First-principles data

At the r²SCAN-D4//ωB97X-D3(BJ) level, the reactant complex of the gas-phase oxidative addition Ir(acac)(cod) + HI → IrH(acac)(cod)I (singlet; acac: acetylacetonate, cod: 1,5-cyclooctadiene) (remark: not checked against measurements) shows an enthalpy at 298 K relative to the separated reactants of -69.7 kJ/mol.